{"formula": "aqueous-phase oxidation of GeH(OH)2-SiH3 (a model cluster for SiGe) with H2O2 at the Ge-Si bond", "case": "3 further explicit waters, etchant at 1 mol/L, multistep oxidation", "xc": "PBE0-D3(BJ)/SMD//B3LYP-D4", "remark": "this method missed its lab check; the change with temperature is unreliable; ωB97M-V's barriers for Ge and SiGe are far above those from measured etch rates", "log10 of the pseudo-first-order Eyring rate constant per bond in s⁻¹ at 80 °C and 1 mol/L etchant": -1.3}
{"formula": "bare Ru(0001)", "case": "W atom (in Cl3OW; bonded to O and 3 Cl, and to 2 Ru of the surface) of reacted WOCl4 (split into Cl3OW (on Ru) and Cl (on Ru)), coverage 0.99 per nm²", "xc": "RPBE ΔSCF on r2SCAN+rVV10 geometries", "remark": "its lab check passed, but had no case like this; its calibration, in a metal, may not carry over; other products may be lower; less sure for a transition metal in a compound", "Fermi-referenced W 4f7/2 XPS binding energy calibrated to a single measured peak [eV]": 32.59}
{"formula": "dehydrated a-SiO2 (1.4 free OH nm⁻², strained and exposed Si)", "case": "reaction [C2H6N]* + MoCl5 → Cl* + [C2H6N]MoCl4 at a full inhibitor layer of (dimethylamino)trimethylsilane (bound by SiMe3(NMe2) → SiC3H9* + C2H6N*; 0.7 per nm²), 1.45 nm² cell, gas at 10 Pa", "xc": "transition-state theory on r2SCAN+rVV10", "remark": "not checked against measurements; one patch of a glass that a learned potential made; the slab has a lower form; with estimated vibrations", "common logarithm of the net per-site reaction rate in s⁻¹ at 250 °C, competition from other reactions ignored": -7.8, "common logarithm of the net per-site reaction rate in s⁻¹ at 400 °C, competition from other reactions ignored": -6.3, "common logarithm of the net per-site reaction rate in s⁻¹ at 550 °C, competition from other reactions ignored": -5.3}
{"formula": "TaN", "sg": "P-6m2", "case": "WC-type structure, in biaxial tension in (10-10), equal strains in the plane, free along its normal", "xc": "DFT-r2SCAN", "d(Ta–N) of the most stretched bond at biaxial strain ε = 10% [Å]": 2.420, "d(Ta–N) of the most stretched bond at biaxial strain ε = 12% [Å]": 2.465, "d(Ta–N) of the most stretched bond at biaxial strain ε = 14% [Å]": 2.513, "d(Ta–N) of the most stretched bond at biaxial strain ε = 16% [Å]": 2.566, "d(Ta–N) of the most stretched bond at biaxial strain ε = 17% [Å]": 2.591, "d(Ta–N) of the most stretched bond at biaxial strain ε = 18% [Å]": 2.638}
{"formula": "otherwise H-covered Si(001)-2×1 with rebonded SB steps", "case": "reaction NH3(g) → NH2* + H* (dissociative adsorption) at the two atoms of the upper terrace's last dimer (bare Si and bare Si), 4.73 nm² cell", "xc": "r2SCAN+rVV10", "TS distance between the N and Si atoms that become bonded [Å]": 1.86, "TS distance between the H and Si atoms that become bonded [Å]": 1.84, "transition-state interatomic distance of the N–H bond broken in the reaction [Å]": 1.39, "lower bound on the imaginary frequency of the transition state [cm⁻¹]": 1409}
{"formula": "InGaZnO4 (amorphous, quench rate = 3 K/ps)", "case": "Ga atom (with a share of the trapped electrons; neighbours O at 1.90, 1.91 and 1.95 Å; nearest metal In at 2.73 Å; 2.55 Å from the defect) at an O vacancy holding one H (charge -1; as H on metal; the missing O was bonded to 3 Ga; nearest metals Ga at 1.9 Å, Ga at 2.4 Å, Ga at 2.5 Å, Ga at 2.7 Å and Zn at 3.4 Å)", "xc": "HSE06 ΔSCF on r2SCAN geometries", "remark": "not checked against measurements; a learned potential made the glass; it may ionize in a larger cell; metals trap two of the electrons, and in HSE06 such forms are almost never as stable as charge +1; without the cell's charged background, about 0.2 eV higher per unit of positive charge", "Ga 2p XPS binding energy shift vs. the mean over Ga atoms in the defect-free film [eV]": -0.77}
{"formula": "a 4-atom Ni cluster on Rh(111)", "case": "lowest form found, unreacted with the surface", "xc": "DFT-PBEsol", "remark": "the same calculation in r2SCAN+rVV10 missed its lab check", "binding energy per atom relative to isolated adatoms (positive = bound) [eV]": 0.44, "reaction energy for cluster(N) → cluster(N−1) + isolated adatom, all adsorbed [eV]": 0.65, "formation energy per atom with respect to bulk metal [eV]": 0.73, "mean adsorption energy per atom relative to free atoms (positive = exothermic) [eV]": 4.73, "ΔE of fission into supported clusters of size 2 and 2 [eV]": 1.05}
{"formula": "hydroxylated α-Al2O3(0001) (15.3 bridging OH/nm²)", "case": "band of the C-H stretch of CH bonded to two C and Hf (the higher in wavenumber of 2 such; 4 modes per cell) at the reacting site after the step O-H* + Hf(MeCp)2Me(OMe) → O-Hf(MeCp)2(OMe)* + CH4, 1.4 nm² cell", "xc": "rev-vdW-DF2", "remark": "the product may have lower forms", "mean length of the bonds involved in the stretch [Å]": 1.089}
{"formula": "Bi substitutional at the W site of freestanding single-layer 2H-WSe2", "xc": "dielectric-dependent range-separated hybrid r2SCAN", "most positive stable charge state [e]": 1, "lowest thermodynamically stable charge state [e]": -2}
{"formula": "the reaction SiHCl2* → SiCl2* + H* on Mo/Si-terminated tetragonal MoSi2(110)", "xc": "rev-vdW-DF2", "remark": "not checked against measurements", "ΔE of reaction with adsorbates at infinite separation [eV]": 0.25}
{"formula": "CH3CH2CH2(ads) → CH3CHCH2(ads) + H(ads) on the Ir(211) surface", "xc": "optB88-vdW//rev-vdW-DF2", "remark": "the same calculation in rev-vdW-DF2 missed its lab check", "activation barrier relative to the adsorbed reactant [eV]": 0.33}
{"formula": "Nb at the coincidence interface of Mo(110) with N-terminated TiN(111)", "case": "one solute atom per 0.98 nm², matched at 14:13 surface cells, rotated by 0.8°, TiN strained by 0.2% and -2.7%", "xc": "RPBE", "remark": "the same calculation in r2SCAN missed its lab check; an idealized interface, with no sites tried inside the TiN; the fracture surfaces are metastable", "Rice-Wang embrittlement energy per solute atom, signed negative for embrittlers and positive for cohesion enhancers, solute ending up on the TiN fracture surface [eV]": -1.55}
{"formula": "monoclinic HfO2", "case": "pair made of substitutional Zr on the Hf site and an O-site vacancy (ZrHf–VO), on the O site with 4 Hf neighbours at a mean 2.20 Å, net spin 0 μB at charge 0 and 1 μB at charge -1", "xc": "HISS", "remark": "such values missed their lab check", "optical ionization energy (vertical) for electron detrapping from charge -1 [eV]": 1.59}
{"formula": "clean (100) surface of TiN", "case": "bis(ethylcyclopentadienyl)ruthenium adsorbed on a full inhibitor layer of dichlorodimethylsilane (bound by SiMe2Cl2 → SiC2H6Cl* + Cl*; 1.7 per nm²), 1.78 nm² cell", "xc": "transition-state theory on rev-vdW-DF2//r2SCAN+rVV10", "remark": "not checked against measurements; with estimated vibrations", "Arrhenius activation energy of molecular desorption at 250 °C [eV]": 0.71, "decadic logarithm of the molecular desorption rate constant in s⁻¹ at 150 °C": 9.7, "decadic logarithm of the molecular desorption rate constant in s⁻¹ at 250 °C": 11.4, "decadic logarithm of the molecular desorption rate constant in s⁻¹ at 350 °C": 12.5}
{"formula": "MgO", "sg": "Fm-3m", "case": "substitutional P on the Mg site (PMg), charge +1, no free-carrier scattering, 1e20 defects/cm³", "xc": "r2SCAN + T-matrix and Boltzmann transport", "remark": "this method missed its lab check on dopants that give free carriers; the defect's scattering is probably a little low", "average phonon-defect scattering rate at 2 THz due to force-constant changes only [ns⁻¹]": 0.74, "average phonon-defect scattering rate at 3 THz due to force-constant changes only [ns⁻¹]": 3.7, "average phonon-defect scattering rate at 4 THz due to force-constant changes only [ns⁻¹]": 12, "average phonon-defect scattering rate at 6 THz due to force-constant changes only [ns⁻¹]": 98, "average phonon-defect scattering rate at 8 THz due to force-constant changes only [ns⁻¹]": 150, "average phonon-defect scattering rate at 12 THz due to force-constant changes only [ns⁻¹]": 180}
{"formula": "zinc-blende-type AlN alloyed with Sc at a cation fraction of 33.3%", "case": "stress-free, one quasi-random Al32Sc16N48 cell", "xc": "r2SCAN+rVV10", "a [Å]": 4.531}
{"formula": "hydroxylated (-111) surface of monoclinic ZrO2, with 4.5 bridging OH groups per nm²", "case": "reaction aniline → NHPh* + H* (by N-H scission), 1.33 nm² cell, gas at 10 Pa", "xc": "transition-state theory on ωB97M-V//r2SCAN+rVV10", "remark": "r2SCAN+rVV10 missed its lab check on sticking probabilities; includes a rearrangement of the surface; with estimated vibrations", "lg(k/s⁻¹) for the reaction starting from the adsorbed state, 250 °C": 4.1}
{"formula": "a-MoO3 with 4.1 OH/nm² (Mo native oxide model)", "case": "reaction O-H* + MoO2Br2 → O-MoO2Br* + HBr, 1.46 nm² cell", "xc": "ωB97M-V//r2SCAN+rVV10", "remark": "r2SCAN+rVV10 missed its lab check on barriers; from a constrained structure, not a true saddle; one patch of a glass that a learned potential made", "surface reaction barrier starting from the adsorbed state [eV]": 1.02, "ETS − E(separated reactants) [eV]": 0.31}
{"formula": "a-In–Ga–Zn–O with cation ratio In:Ga:Zn = 2:1:3", "case": "O atom (bonded to 1 In and 3 Zn at 1.96 to 2.17 Å), defect-free, quenched sample 2", "xc": "HSE06 on r2SCAN geometries", "remark": "such values missed their lab check; a learned potential made the glass", "nuclear quadrupole coupling constant C_Q of ¹⁷O [MHz]": -1.61}
{"formula": "bare Cu(111)", "case": "reaction Ru(EtCp)2 → C14H17Ru* + H* (by C-H scission; Ru(EtCp)2 = bis(ethylcyclopentadienyl)ruthenium) at a full inhibitor layer of hexanethiol (bound by HexSH → C6H13S* + ½ H2; 6.1 per nm²), less one molecule per cell,, 1.48 nm² cell", "xc": "r2SCAN+rVV10", "remark": "not checked against measurements; the inhibitors move aside, over an unknown barrier", "reaction energy to the adsorbed products, relative to the separated reactants [eV]": 1.90}
{"formula": "amorphous Ga-Zn oxide (Ga:Zn = 1:1)", "case": "Ga atom (bonded to 5 O; to 4 O without the defect; 3.71 Å from the defect) at an O vacancy (charge +2; the missing O was bonded to 1 Ga and 3 Zn; nearest metals Ga at 2.1 Å, Zn at 2.2 Å, Zn at 2.2 Å, Zn at 2.2 Å and Ga at 3.0 Å)", "xc": "DFT-r2SCAN", "remark": "not checked against measurements; a learned potential made the glass; includes a lasting rearrangement of the glass; without the cell's charged background, about 0.2 eV higher per unit of positive charge; with the core hole its sign may differ", "initial-state ΔBE(Ga 1s) vs. the Ga mean in the defect-free film [eV]": 0.24, "Ga 1s binding energy shift without final-state effects, relative to the same atom in the absence of the defect [eV]": 0.32}
{"formula": "wurtzite Ga0.75Sc0.25N containing 2.08 at.% gadolinium relative to total cations", "case": "stress-free, one quasi-random Ga35Sc12GdN48 cell, uniform polarization reversal through the layered hexagonal structure", "xc": "DFT (LDA)", "Psp (half the switching charge along c) [μC cm⁻²]": 122.1}
{"formula": "aqueous conversion of [Cu(C7H5O2)(H2O)5]⁺ (octahedral, doublet, ligand bound by 1 carboxyl O) to [Cu(C7H5O2)(H2O)4]⁺ (square pyramidal, doublet, ligand bound by 1 carboxyl O)", "case": "balanced by liquid water; ligand, in any protonation state: benzoate", "xc": "PBE0-D3(BJ)/SMD//B3LYP-D4 with no outer waters", "remark": "not checked against measurements", "ΔG⦵ at 25 °C [kJ mol⁻¹]": -1.4}
{"formula": "gaseous ZrCl2(NEt2)", "case": "name: dichloro(diethylamido)zirconium", "xc": "ωB97X-D3(BJ)", "q_Hirshfeld(Zr) [e]": 0.51, "least positive Hirshfeld charge at a single Cl center [e]": -0.25, "maximum Cl partial atomic charge (Hirshfeld) [e]": -0.23, "Hirshfeld partial charge on the diethylamino group [e]": -0.03, "Hirshfeld spin on Zr": 0.94, "lowest Hirshfeld spin population (Nα − Nβ) on one Cl atom": 0.01}